Simulation summary

Fm-3m KBr(100) on Fm-3m Rb2S(111)
functional: r²SCAN+rVV10
work of separation: 0.23 J/m²
shortest distance across: 3.29 Å
interface dipole: 1.04 eV

defect chalcopyrite ZnIn₂Se₄(100) grown on cubic AlP(110)
functional: r²SCAN+rVV10
work of separation: 0.63 J/m²
shortest distance across: 2.37 Å
interface dipole: 0.71 eV